Task: estimate the MACE-MPA-0+D3(BJ) (machine-learned potential) result for a neutral missing Ag atom (site 1 of 2) in Ag2BaGeSSe3 (space group P1) (32-atom supercell, referenced to the pure elements).
Answer: defect formation energy 0.07 eV

Task: estimate the r2SCAN+rVV10 result for a (101)-oriented surface of IrFe5 (space group P4/mmm) (10.7 Å slab).
Answer: net moment 2.58 μB/atom

Task: estimate the PBEsol result for a (100)-oriented surface of NbAgRb2S4 (space group Fddd) (7.3 Å slab).
Answer: work function 3.86 eV

Q: What does r2SCAN+D3(BJ)+SOC give for a 2D sheet of copper aluminum telluride (space group Pm) (1-layer)?
A: The electron affinity is 3.22 eV.

Task: estimate the PBEsol result for a (010)-oriented surface of Ge3Se2Te (space group P21/m) (8.1 Å slab).
Answer: computed band gap 0.50 eV

Task: estimate the MVS result for a Ru dopant on an Al site in AlPt3 (space group P4/mbm) (on 1 of 8 sublattice sites) (remark: doubtful: the run may have ended in a false, metastable or unconverged electronic or spin state).
Answer: density of states within about 0.4 eV of the Fermi level 0.751 states/eV per atom, spin polarisation near the Fermi level -1.02 %, net spin moment of the cell 0.589 μB and largest spin moment on one atom 0.049 μB

Q: What does r2SCAN give for a (110)-oriented surface of Ru5NbTa2Ti2 (space group P4/mmm) (8.6 Å slab)?
A: The work function is 4.64 eV.

Task: estimate the MACE-MPA-0 (machine-learned potential) result for PdTa (space group P4/mmm).
Answer: energy of formation -0.31 eV/atom